| compound | space group | experiment | functional | formation energy [eV per atom] |
|---|---|---|---|---|
| AlBe₂Ir | Fm3̄m | - | r2SCAN+rVV10 | -0.4 |
| ZrSi | Cmmm | ZrSi (phase not stated): formation enthalpy -35 kcal/mol (298 K) | r2SCAN meta-GGA | -0.9 |
| N₆SrZr₄ | P2/m | - | r2SCAN meta-GGA | -1.7 |
| HHf₄N₄Ta | I4/m | - | DFT (PBEsol) | -1.5 |
| Ge₂N₄Si | R3̄ | - | r2SCAN meta-GGA | -0.5 |
| CHf₃N₃Zr | Pm3̄m | - | r2SCAN meta-GGA | -1.7 |
| GeSi3C4 | I-42m | - | r2SCAN+rVV10 | -0.2 |
| SeSi₄Ti₃ | I4̄m2 | - | r2SCAN meta-GGA | -0.7 |